Calculations on Si3PCl (P21/m) with r²SCAN+rVV10 yield a net spin moment of 0.00 μB per atom.
Calculations on Lu3GaO6 (Ia-3) with r²SCAN+U yield a shear modulus G of 68.2 GPa and a modulus of elasticity in tension of 180 GPa.
With r²SCAN+U, we obtain for KFeSiO4 (Cc) a formation energy from the elements of -2.43 eV/atom.
Calculations on Mo6CrRe2C9 (P-62m) with DFT (r2SCAN) yield a shear modulus G of 279.3 GPa and a modulus of elasticity in tension of 673 GPa.
With r²SCAN+rVV10, we obtain for CuMgCrTe3 (P3m1) a V/N of 23.9 Å³/atom.
With DFT (r2SCAN), we obtain for HfTaMoFe6 (I41md) a bulk modulus K of 180 GPa.
With DFT (r2SCAN), we obtain for a (131) slab of BaSr5O6 (C2/m) a VBM depth below vacuum of 3.56 eV.
Calculations on CaLaHfB3N6 (P-1) with r²SCAN+rVV10 yield a formation energy from the elements of -1.53 eV/atom.
With DFT (r2SCAN), we obtain for Rb3Y2(AsO4)3 (C2/c) a V/N of 15.7 Å³/atom.
With r²SCAN+rVV10, we obtain for Ni2InSb3 (P21) a formation energy from the elements of -0.16 eV/atom.
Calculations on V3CrFe2 (P-3m1) (double counting: fixed, bands: pbesol, kelvin: 600) with PBEsol+DMFT at 600 K with a fixed double counting, paramagnetic yield a paramagnetic DMFT band gap of 0.0 eV, an effective mass enhancement from dynamical mean-field theory of 1.65, a Sommerfeld coefficient γ per formula unit from DMFT of 37.4 mJ/(mol K²), a largest persistent on-site moment along one axis in the paramagnetic DMFT solution of 0.59 μ_B and a highest DMFT-calculated instantaneous local moment along the quantization axis of 1.93 μ_B.
With r²SCAN+rVV10, we obtain for CoGa2VTe6 (P21/m) a formation energy from the elements of -0.31 eV/atom.